Crystal; Case; Theory; Smallest bond length r(H–Hf) at the defect centre (96-site cell, one-point Brillouin-zone sampling) [Å]; F-H bond distance at the defect in the 96-site cell with one k-point [Å]; Total spin magnetic moment [Bohr magnetons]
ferroelectric orthorhombic HfO₂; Hᵢ–F_O pair, charge -2, at a 3-fold site of O, C1 symmetry; r²SCAN; 1.904; 2.188; 0